Calculated properties

| Formula | Symmetry | Case | Functional | Result |
|---|---|---|---|---|
| Co3Ru | P-6m2 | Ru 3d core level, reference: ruthenium, in space group 194 | r²SCAN | core-electron binding energy (CEBE) measured from the Fermi level 279.74 eV; shift in binding energy -0.26 eV; initial-state CLS -0.24 eV; final-state screening contribution to the chemical shift -0.02 eV |
| YbRu2Ge2 | I4/mmm | Ru 3d photoelectron line, reference: ruthenium, in space group 194 | r²SCAN | core-electron binding energy (CEBE) measured from the Fermi level 279.02 eV; shift in binding energy -0.98 eV; initial-state CLS -1.15 eV; final-state screening contribution to the chemical shift 0.17 eV |
| MnFe2PtN | P4/mmm | Pt 4f photoelectron line, reference: platinum, in space group 225 | r²SCAN | core-electron binding energy (CEBE) measured from the Fermi level 71.49 eV; shift in binding energy 0.42 eV; initial-state CLS -0.14 eV; final-state screening contribution to the chemical shift 0.55 eV |
| MnRuAs | P-62m | Ru 3d photoelectron line, reference: ruthenium, in space group 194 | r²SCAN | core-electron binding energy (CEBE) measured from the Fermi level 279.52 eV; shift in binding energy -0.48 eV; initial-state CLS -0.69 eV; final-state screening contribution to the chemical shift 0.20 eV |
| CoNi7Si8 | P-1 | Ni 2p photoelectron line, reference: NiAl, in space group 221 | r²SCAN | core-electron binding energy (CEBE) measured from the Fermi level 853.56 eV; shift in binding energy 0.76 eV; initial-state CLS 0.71 eV; final-state screening contribution to the chemical shift 0.05 eV |
| C49 HfSi2 | - | Si 2p photoelectron line, reference: silicon, in space group 227 | r²SCAN | core-electron binding energy (CEBE) measured from the Fermi level 99.23 eV; shift in binding energy 0.44 eV; initial-state CLS 0.80 eV; final-state screening contribution to the chemical shift -0.37 eV |
| Co2B | I4/mcm | B 1s photoelectron line, reference: ZrB2, in space group 191 | r²SCAN | core-electron binding energy (CEBE) measured from the Fermi level 188.28 eV; shift in binding energy 0.38 eV; initial-state CLS 0.64 eV; final-state screening contribution to the chemical shift -0.26 eV |
| ordered Sn0.25Ge0.75 | P-4m2 | Ge 3d photoelectron line, reference: germanium, in space group 227 | r²SCAN | core-electron binding energy (CEBE) measured from the Fermi level 29.48 eV; shift in binding energy 0.12 eV; initial-state CLS 0.11 eV; final-state screening contribution to the chemical shift 0.01 eV |
| L12 Pt3In | - | Pt 4f photoelectron line, reference: platinum, in space group 225 | r²SCAN | core-electron binding energy (CEBE) measured from the Fermi level 71.11 eV; shift in binding energy 0.04 eV; initial-state CLS -0.36 eV; final-state screening contribution to the chemical shift 0.40 eV |
| cubic ScB12 | - | Sc 2p3/2 photoelectron line | HSE | core-electron binding energy (CEBE) measured from the Fermi level 398.97 eV |
| orthorhombic IrSi | - | Ir 4f7/2 photoelectron line | HSE | core-electron binding energy (CEBE) measured from the Fermi level 59.54 eV |
| ψ-Au3In2 | - | In 3d5/2 photoelectron line | HSE | core-electron binding energy (CEBE) measured from the Fermi level 441.51 eV |
| CsCl-type RuSi | Pm-3m | Ru 3d photoelectron line, reference: ruthenium, in space group 194 | r²SCAN | core-electron binding energy (CEBE) measured from the Fermi level 280.30 eV; shift in binding energy 0.30 eV; initial-state CLS -0.05 eV; final-state screening contribution to the chemical shift 0.35 eV |
| rutile MoO2 | P42/mnm | Mo 3d core level, reference: molybdenum, in space group 229 | r²SCAN | core-electron binding energy (CEBE) measured from the Fermi level 229.70 eV; shift in binding energy 1.80 eV; initial-state CLS 1.11 eV; final-state screening contribution to the chemical shift 0.68 eV |
| Y3Rh4Ge13 | Pm-3n | Rh 3d photoelectron line, reference: rhodium, in space group 225 | r²SCAN | core-electron binding energy (CEBE) measured from the Fermi level 307.81 eV; shift in binding energy 0.61 eV; initial-state CLS 0.10 eV; final-state screening contribution to the chemical shift 0.51 eV |
| Sr5Pt2Ag | I4/mcm | Ag 3d5/2 photoelectron line | HSE | core-electron binding energy (CEBE) measured from the Fermi level 366.39 eV |